Computed values

## cubic MoCu$_2$ (Fd-3m), at the lattice parameters of MoNi$_2$
DFT (PBEsol) results
remark: doubtful: two programs disagree under PBEsol
ρ × λ (directional average): 8.865 10⁻¹⁶ Ω m²

## tetragonal Hf$_2$TaNi (P4/mmm)
DFT (PBEsol) results
ρ × λ (directional average): 9.873 10⁻¹⁶ Ω m²
(ρλ)_ab: 8.055 10⁻¹⁶ Ω m²
ρλ figure of merit for c-axis transport: 18.00 10⁻¹⁶ Ω m²
VRH Poisson's ratio: 0.365
polycrystalline P-wave velocity: 3.958 km s⁻¹
transverse elastic wave velocity in the polycrystal: 1.827 km s⁻¹

## tetragonal ScPtAu (I4mm)
DFT (PBEsol) results
ρ × λ (directional average): 12.94 10⁻¹⁶ Ω m²
(ρλ)_ab: 14.57 10⁻¹⁶ Ω m²
ρλ figure of merit for c-axis transport: 10.58 10⁻¹⁶ Ω m²
VRH Poisson's ratio: 0.373

## rhombohedral Hf$_2$CAl (R3m)
DFT (PBEsol) results
ρ × λ (directional average): 21.22 10⁻¹⁶ Ω m²
(ρλ)_ab: 14.86 10⁻¹⁶ Ω m²
ρλ figure of merit for c-axis transport: 147.7 10⁻¹⁶ Ω m²
VRH Poisson's ratio: 0.203
polycrystalline P-wave velocity: 5.282 km s⁻¹
transverse elastic wave velocity in the polycrystal: 3.225 km s⁻¹

## Ru2GeAl (P4/mmm)
DFT (PBEsol) results
ρ × λ (directional average): 8.601 10⁻¹⁶ Ω m²
(ρλ)_ab: 8.370 10⁻¹⁶ Ω m²
ρλ figure of merit for c-axis transport: 9.105 10⁻¹⁶ Ω m²
VRH Poisson's ratio: 0.311
polycrystalline P-wave velocity: 6.202 km s⁻¹
transverse elastic wave velocity in the polycrystal: 3.248 km s⁻¹

## tetragonal BaYTe2 (P4/mmm)
DFT (PBEsol) results
ρ × λ (directional average): 22.86 10⁻¹⁶ Ω m²
(ρλ)_ab: 22.40 10⁻¹⁶ Ω m²
ρλ figure of merit for c-axis transport: 23.82 10⁻¹⁶ Ω m²
VRH Poisson's ratio: 0.284
polycrystalline P-wave velocity: 3.664 km s⁻¹
transverse elastic wave velocity in the polycrystal: 2.013 km s⁻¹

## rhombohedral AgSn$_2$Sb (R3m)
DFT (PBEsol) results
ρ × λ (directional average): 10.64 10⁻¹⁶ Ω m²
(ρλ)_ab: 15.27 10⁻¹⁶ Ω m²
ρλ figure of merit for c-axis transport: 6.630 10⁻¹⁶ Ω m²
VRH Poisson's ratio: 0.411
polycrystalline P-wave velocity: 3.162 km s⁻¹
transverse elastic wave velocity in the polycrystal: 1.232 km s⁻¹

## tetragonal PdAuAg (I4mm)
DFT (PBEsol) results
ρ × λ (directional average): 9.196 10⁻¹⁶ Ω m²
(ρλ)_ab: 8.297 10⁻¹⁶ Ω m²
ρλ figure of merit for c-axis transport: 11.74 10⁻¹⁶ Ω m²
VRH Poisson's ratio: 0.379
polycrystalline P-wave velocity: 3.942 km s⁻¹
transverse elastic wave velocity in the polycrystal: 1.738 km s⁻¹

## tetragonal WPtNi$_2$ (I-4m2)
DFT (PBEsol) results
ρ × λ (directional average): 11.43 10⁻¹⁶ Ω m²
(ρλ)_ab: 8.835 10⁻¹⁶ Ω m²
ρλ figure of merit for c-axis transport: 27.73 10⁻¹⁶ Ω m²
VRH Poisson's ratio: 0.327
polycrystalline P-wave velocity: 5.239 km s⁻¹
transverse elastic wave velocity in the polycrystal: 2.654 km s⁻¹

## tetragonal Ti$_2$Pt (I4/mmm)
DFT (PBEsol) results
ρ × λ (directional average): 10.54 10⁻¹⁶ Ω m²
(ρλ)_ab: 9.260 10⁻¹⁶ Ω m²
ρλ figure of merit for c-axis transport: 14.54 10⁻¹⁶ Ω m²
VRH Poisson's ratio: 0.304
polycrystalline P-wave velocity: 5.223 km s⁻¹
transverse elastic wave velocity in the polycrystal: 2.772 km s⁻¹

## tetragonal TaRuCu (I4mm)
DFT (PBEsol) results
ρ × λ (directional average): 33.21 10⁻¹⁶ Ω m²
(ρλ)_ab: 29.58 10⁻¹⁶ Ω m²
ρλ figure of merit for c-axis transport: 44.00 10⁻¹⁶ Ω m²
VRH Poisson's ratio: 0.355

## tetragonal WVSi$_2$ (P4mm)
DFT (PBEsol) results
ρ × λ (directional average): 15.20 10⁻¹⁶ Ω m²
(ρλ)_ab: 11.68 10⁻¹⁶ Ω m²
ρλ figure of merit for c-axis transport: 38.33 10⁻¹⁶ Ω m²
VRH Poisson's ratio: 0.248
polycrystalline P-wave velocity: 6.663 km s⁻¹
transverse elastic wave velocity in the polycrystal: 3.857 km s⁻¹

## hexagonal LaRhGe (P-6m2)
DFT (PBEsol) results
ρ × λ (directional average): 12.45 10⁻¹⁶ Ω m²
(ρλ)_ab: 13.30 10⁻¹⁶ Ω m²
ρλ figure of merit for c-axis transport: 11.04 10⁻¹⁶ Ω m²
VRH Poisson's ratio: 0.443

## VNbP2 (P-3m1)
DFT (PBEsol) results
ρ × λ (directional average): 16.63 10⁻¹⁶ Ω m²
(ρλ)_ab: 17.05 10⁻¹⁶ Ω m²
ρλ figure of merit for c-axis transport: 15.86 10⁻¹⁶ Ω m²
VRH Poisson's ratio: 0.248
polycrystalline P-wave velocity: 7.600 km s⁻¹
transverse elastic wave velocity in the polycrystal: 4.401 km s⁻¹

## tetragonal Ir$_2$Cu (I4/mmm)
DFT (PBEsol) results
ρ × λ (directional average): 6.922 10⁻¹⁶ Ω m²
(ρλ)_ab: 6.865 10⁻¹⁶ Ω m²
ρλ figure of merit for c-axis transport: 7.039 10⁻¹⁶ Ω m²
VRH Poisson's ratio: 0.288
polycrystalline P-wave velocity: 4.966 km s⁻¹
transverse elastic wave velocity in the polycrystal: 2.709 km s⁻¹

## tetragonal Ti$_2$MoAl (P4/mmm)
DFT (PBEsol) results
ρ × λ (directional average): 11.81 10⁻¹⁶ Ω m²
(ρλ)_ab: 10.47 10⁻¹⁶ Ω m²
ρλ figure of merit for c-axis transport: 15.90 10⁻¹⁶ Ω m²
VRH Poisson's ratio: 0.314
polycrystalline P-wave velocity: 6.280 km s⁻¹
transverse elastic wave velocity in the polycrystal: 3.270 km s⁻¹

## tetragonal ZrIn$_2$Si (I4/mmm)
DFT (PBEsol) results
ρ × λ (directional average): 11.48 10⁻¹⁶ Ω m²
(ρλ)_ab: 11.67 10⁻¹⁶ Ω m²
ρλ figure of merit for c-axis transport: 11.12 10⁻¹⁶ Ω m²
VRH Poisson's ratio: 0.299
polycrystalline P-wave velocity: 4.660 km s⁻¹
transverse elastic wave velocity in the polycrystal: 2.493 km s⁻¹

## tetragonal Ag$_3$Cu (I4/mmm)
DFT (PBEsol) results
ρ × λ (directional average): 8.114 10⁻¹⁶ Ω m²
(ρλ)_ab: 8.210 10⁻¹⁶ Ω m²
ρλ figure of merit for c-axis transport: 7.928 10⁻¹⁶ Ω m²
VRH Poisson's ratio: 0.381

## ZrLiSi (P-6m2)
DFT (PBEsol) results
ρ × λ (directional average): 16.61 10⁻¹⁶ Ω m²
(ρλ)_ab: 26.08 10⁻¹⁶ Ω m²
ρλ figure of merit for c-axis transport: 9.624 10⁻¹⁶ Ω m²
VRH Poisson's ratio: 0.209
polycrystalline P-wave velocity: 6.813 km s⁻¹
transverse elastic wave velocity in the polycrystal: 4.132 km s⁻¹

## AuPd2Zn (I4/mmm)
DFT (PBEsol) results
ρ × λ (directional average): 11.81 10⁻¹⁶ Ω m²
(ρλ)_ab: 14.19 10⁻¹⁶ Ω m²
ρλ figure of merit for c-axis transport: 8.855 10⁻¹⁶ Ω m²
VRH Poisson's ratio: 0.390
polycrystalline P-wave velocity: 4.177 km s⁻¹
transverse elastic wave velocity in the polycrystal: 1.775 km s⁻¹

## Ir2ZnGa (P4/mmm)
DFT (PBEsol) results
ρ × λ (directional average): 11.21 10⁻¹⁶ Ω m²
(ρλ)_ab: 10.95 10⁻¹⁶ Ω m²
ρλ figure of merit for c-axis transport: 11.77 10⁻¹⁶ Ω m²
VRH Poisson's ratio: 0.309
polycrystalline P-wave velocity: 4.922 km s⁻¹
transverse elastic wave velocity in the polycrystal: 2.588 km s⁻¹

## tetragonal TiRh$_2$Pd (P4/mmm)
DFT (PBEsol) results
ρ × λ (directional average): 8.290 10⁻¹⁶ Ω m²
(ρλ)_ab: 7.914 10⁻¹⁶ Ω m²
ρλ figure of merit for c-axis transport: 9.159 10⁻¹⁶ Ω m²
VRH Poisson's ratio: 0.270
polycrystalline P-wave velocity: 6.246 km s⁻¹
transverse elastic wave velocity in the polycrystal: 3.504 km s⁻¹

## rhombohedral LaNiZnGa (R3m)
DFT (PBEsol) results
ρ × λ (directional average): 12.44 10⁻¹⁶ Ω m²
(ρλ)_ab: 11.39 10⁻¹⁶ Ω m²
ρλ figure of merit for c-axis transport: 15.23 10⁻¹⁶ Ω m²
VRH Poisson's ratio: 0.347
polycrystalline P-wave velocity: 4.068 km s⁻¹
transverse elastic wave velocity in the polycrystal: 1.970 km s⁻¹

## tetragonal Ti$_2$NbSn (P4/mmm)
DFT (PBEsol) results
ρ × λ (directional average): 12.40 10⁻¹⁶ Ω m²
(ρλ)_ab: 11.82 10⁻¹⁶ Ω m²
ρλ figure of merit for c-axis transport: 13.74 10⁻¹⁶ Ω m²
VRH Poisson's ratio: 0.301
polycrystalline P-wave velocity: 5.417 km s⁻¹
transverse elastic wave velocity in the polycrystal: 2.889 km s⁻¹